DFT results

rutile SnO2 [P4_2/mnm], N(O)–Zn(Sn) complex, charge -2, spin 1/2, about C2v symmetry, nucleus: Zn with 1 N at 2.06 Å and 5 O at 2.06 to 2.14 Å, part of the defect, 2.06 Å from the atom with the most spin by DD-PBE0 on HSE06 geometries => net spin within the atom's Voronoi cell 0.001 electrons
monoclinic HfO2, Ca(Hf)–W(Hf) complex, charge -1, spin 1/2, about C1 symmetry, nucleus: Hf with 7 O at 2.04 to 2.23 Å, 3.41 Å from the atom with the most spin by DD-PBE0 on HSE06 geometries => net spin within the atom's Voronoi cell 0.006 electrons
4H-SiC, Cl substituting for C complexed with vanadium substituting for Si, 4H polytype, charge +1, spin 3/2, on the quasi-cubic site of C and the quasi-cubic site of Si, about Cs symmetry, nucleus: Si with 4 C at 1.85 to 1.93 Å, 2.7 Å from the atom with the most spin, mean of 2 alike by hybrid DFT (HSE06) => net spin within the atom's Voronoi cell 0.017 electrons, atomic s spin population ρs (PAW sphere) 0.004 electrons, integrated p spin density inside the atomic PAW sphere 0.001 electrons, Nd↑ − Nd↓ in the atom's PAW sphere 0.006 electrons
ordered Hf0.5Zr0.5O2 [Pc], F(O)–N(O) complex, polar orthorhombic phase, Hf and Zr in alternate (001) planes, charge -1, spin 1/2, on the O site with 1 Hf and 2 Zr at a mean 2.11 Å and the O site with 2 Hf and 2 Zr at a mean 2.19 Å, about C1 symmetry, nucleus: Zr with 7 O at 2.08 to 2.21 Å, 3.31 Å from the atom with the most spin by r2SCAN on HSE06 geometries => net spin within the atom's Voronoi cell 0.117 electrons